Computed values

Ti2Nb5Mo (I4/mmm), Ta substituting for Nb (8-fold site), 10% Ta by r²SCAN -> DOS near E_F (about ±0.4 eV) 1.396 states/eV per atom
Mg2Zn3SSe4 (R3m) by r²SCAN+SOC (remark: doubtful: it includes the strain energy of another functional's geometry) -> formation energy from the elements -1.10 eV per atom
Pt2GaSi (P21/m, monoclinic), (001) surface plane, 12.5 Å film by LDA -> workfunction 4.33 eV
Nb8AsP7 (Cmm2, orthorhombic), neutral As on the Nb site (site 2 of 5), 32-atom cell by r²SCAN -> mean radial displacement of the defect's first coordination shell (positive outward) 0.074 Å, maximum host-atom displacement 0.099 Å
K5HBr4 (I4/mmm, tetragonal), (100) surface plane, 9.2 Å film by r²SCAN -> height difference between the highest and lowest nuclei in the film 7.479 Å, minimum interatomic distance 2.849 Å
Rh4NiIn5 (P4/mmm, tetragonal), (110) surface plane, 8.8 Å film by r²SCAN+rVV10 -> surface energy 1.49 J/m²
BaZn2Sb2 (P-3m1, trigonal), (11-20) surface plane, 4.5 Å film by HSE06 -> computed minimum direct band gap 1.950 eV
Pt12AuSb3 (P4/mmm, tetragonal), neutral Sb self-interstitial, 32-atom cell by r²SCAN+SOC (remark: doubtful: the cell's symmetry or starting geometry may have kept it from a lower structure) -> DOS near E_F (about ±0.4 eV) 0.584 states/eV per atom
LaPt4Ga6 (P-6m2), Pd substituting for Pt (8-fold site), 1 in 12 by MACE-MPA-0 (machine-learned potential) -> substitution energy E_sub 0.34 eV
NiSi, (001)-oriented film, about 8 Å thick, with Co for the outermost Ni by HSE06 -> computed VBM–CBM gap 0.00 eV
Nb2Ge (I4/mcm, tetragonal), neutral N interstitial, 24-atom cell by MS-B86bl -> DOS near E_F (about ±0.4 eV) 0.637 states/eV per atom
MgLaPd2Ge2, (10-10)-oriented film, about 8 Å thick (on the ordered crystal's own axes), with Ag for the outermost Pd by HSE06 -> computed VBM–CBM gap 0.00 eV
ZrHf2Se (Cmcm, orthorhombic) by r²SCAN -> DOS near E_F (about ±0.4 eV) 0.571 states/eV per atom, Voigt–Reuss–Hill shear modulus 58.43 GPa, modulus of elasticity (Hill average) 151.7 GPa, Poisson's ratio ν_H in the Hill approximation 0.298, aggregate compressional wave velocity V_P 4.335 km/s, transverse wave speed c_T in a polycrystalline solid 2.325 km/s
Na2CdBr4 (Cmmm, orthorhombic) by HSE06 -> computed largest gap near E_F 4.370 eV, computed energy gap between occupied and unoccupied states 4.370 eV
ErIr2Si2 (I4/mmm, tetragonal) by r²SCAN -> net magnetization 0.56 μB per atom
W2Ru6SiGe3 (I4mm, tetragonal) by PET-OMat-S (machine-learned potential) -> transverse wave speed c_T in a polycrystalline solid 2.847 km/s, elastic Debye temperature θ_D 393.8 K
chalcopyrite MgSiP2 (I-42d), Be substituting for Mg, 1 in 10 by SCAN+rVV10 (remark: doubtful: it includes the strain energy of another functional's geometry) -> substitution energy E_sub 0.89 eV
Cs2SnCl2At2 (I4/mmm, tetragonal), F-for-Cl substitution, 1 in 10 by PET-MAD-S 1.6 (machine-learned potential) -> substitution energy E_sub -1.37 eV
BaSrSbI (R3m, rhombohedral), Ge-for-Sb substitution, 1 in 7 by mTASK -> computed largest gap near E_F 1.347 eV, computed energy gap between occupied and unoccupied states 1.347 eV
K2NiF4-type Ca2SiO4 (I4/mmm), Ti substituting for Ca, 1 in 10 by BEEF-vdW (remark: doubtful: it includes the strain energy of another functional's geometry) -> substitution energy E_sub 3.62 eV
La6AgIn5, (010)-oriented film, about 8 Å thick ({110} on the underlying cubic axes), with Sn for the outermost In by r²SCAN -> workfunction 3.41 eV
Y5Zr3N8 (R-3m, rhombohedral), neutral vacant N site (next to 4 Y and 2 Zr), 32-atom cell, from the pure elements by SevenNet-0 (machine-learned potential) -> defect formation enthalpy ΔH_f 3.55 eV
Ti3Nb13 (Amm2, orthorhombic), Sc-for-Nb substitution (site 3 of 7), 1 in 26 by PET-OMat-S (machine-learned potential) -> substitution energy E_sub 0.52 eV
Al27Cu2Ni16 (C2/m), close pair by HISS (remark: doubtful: it includes the strain energy of another functional's geometry) -> E(pair) − E(isolated defects) 0.033 eV
Sc6PdSi2 (P31m, trigonal), Bi-for-Si substitution, 1 in 6 by r²SCAN+SOC (remark: doubtful: it includes the strain energy of another functional's geometry) -> substitution energy E_sub -0.03 eV
Cs2SnBr4I2 (I4/mmm, tetragonal) by PBEsol -> electron effective mass m* 0.28 m0
Ba2ZrTiN4 (P4mm, tetragonal), neutral Zr on the Ba site (14-fold site), 32-atom cell by HSE06 -> computed largest gap near E_F 1.676 eV, computed energy gap between occupied and unoccupied states 0.000 eV
Hf2Zr2N3 (P-1, triclinic), C-for-N substitution (next to 2 Hf and 4 Zr), 1 in 12 by r²SCAN+D3(BJ)-ATM -> substitution energy E_sub 1.61 eV
HfMnO4 (P2/c, monoclinic), N-for-O substitution (next to 2 Hf and 1 Mn), 1 in 16 by r²SCAN (remark: not the ground state) -> unit-cell edge length a 4.737 Å, lattice parameter b 5.237 Å, length of lattice vector c 5.021 Å, mean distance between the dopant and its 3 nearest neighbours 2.070 Å, ΔV/V (per-atom volumes) 0.893 %
LaNiBi (F-43m, cubic), (110) surface plane, 11.7 Å film by PBEsol -> surface energy 1.04 J/m²
HP2-SiS2, Rh-for-Si substitution (site 3 of 3), 1 in 12 by HSE06 -> computed largest gap near E_F 1.465 eV, computed energy gap between occupied and unoccupied states 1.465 eV, total magnetization of the cell 1 μB, largest single-site spin moment (m_max) 0.490 μB
Zr3InC (C2/m), (110) surface, 8.4 Å film by SG4 -> DOS near E_F (about ±0.2 eV) 0.833 states/eV per atom